[r²SCAN+rVV10] TaCl5 adsorbed on hydroxylated wurtzite ZnO(0001) with 5.6 bridging OH per nm², non-dissociative adsorption, θ = 0.92 nm⁻² (remark: the slab has an unscreened polarization field; at best metastable, as a reacted form is lower in r2SCAN+rVV10; a bond of the surface opens): shortest bond from adsorbate Cl to surface Zn = 2.35 Å, shortest bond from adsorbate Ta to surface O = 1.81 Å, largest change in Ta-Cl bond length on adsorption = 0.278 Å